Simulation summary

transition-state theory on optB88-vdW//r²SCAN+rVV10 run on bare Mo(110), reaction MoO2Cl2 → MoO2Cl* + Cl* at a full inhibitor layer of hexamethyldisilazane (bound by SiMe3(NHSiMe3) → SiC3H10N* + SiC3H9*; 1.3 per nm²), 1.54 nm² cell, gas at 10 Pa (remark: not checked against measurements; an unconfirmed saddle; the inhibitors move aside, over an unknown barrier; with estimated vibrations) finished: log10 of the reverse rate constant in s⁻¹ at 400 °C = 10.9, log10 of the probability of reaction per gas-surface collision at 400 °C = 0.0
r2SCAN run on amorphous In-Ga-Zn oxide (In:Ga:Zn = 10:1:1), O atom (bonded to 3 In and 1 Ga; 2.52 Å from the defect) at interstitial H (charge -1; as a hydroxyl; nearest metals In at 2.6 Å, Ga at 2.7 Å, In at 2.7 Å, In at 2.7 Å and In at 2.8 Å) (remark: not checked against measurements; a learned potential made the glass; it may ionize in a larger cell; metals trap two of the electrons, and in HSE06 such forms are almost never as stable as charge +1; without the cell's charged background, about 0.2 eV higher per unit of positive charge; with the core hole its sign may differ) finished: O 1s binding energy shift without final-state effects, relative to the O average in the defect-free film = 0.48 eV, defect-induced initial-state shift in the O 1s binding energy of the same atom = 0.32 eV